First-principles data

According to HSE06+BSE, AsOF (Cc, no. 9) (P = 8 GPa) has a binding energy of the first direct exciton of 0.585 eV, an energy of the first bright exciton of 4.706 eV and a 589 nm refractive index with excitonic contributions included of 2.118.

According to BLYP, Ir₂NbYSb₂ (Pmn2₁, no. 31) has a me* of 0.68 m₀.

At the DFT-HSE06 level, Ti3Pt2NiSi3 (Cm) shows an energy relative to the Imm2 ordering of 2.101 meV/atom.

According to DFT-r2SCAN, Ge₃Si (P2₁/m, no. 11) (under biaxial strain of +2% in the (001) plane, other dimensions fixed) (remark: without LO-TO splitting) has a highest optical phonon frequency at Γ of 448 cm-1.

At the optPBE-vdW level, GaSc₃ (Pm3̄m, no. 221) shows a formation enthalpy of -0.32 eV per atom.

According to DFT-PBEsol, Ir₃RuO₈ (Immm, no. 71) ((100) biaxial strain, ε = -2%) has a volume of 10.2 A^3/atom.

At the DD-r2SCANH level, CsRbO2 (Aem2) (C2 order with 50% unlike pairs) shows a calculated band gap Eg of 4.87 eV.

At the r2SCAN+SOC level, GdOH (R3̄m, no. 166) shows a calculated band gap Eg of 2.82 eV.